First-principles data

Crystal & Symmetry & System & Functional & Remark & Calculated smallest direct gap [eV] & measured \\
\hline
Al2 S3 & C2/c, #15 & - & r2SCAN & - & 1.691 & Al2 S3 (α, P61): band gap = 4.1 eV (300 K) \\
Rb1 Se2 Yb1 & P6$_3$/mmc, #194 & in the KYbSe$_2$ lattice & ωB97X & 4f levels left out & 8.195 & - \\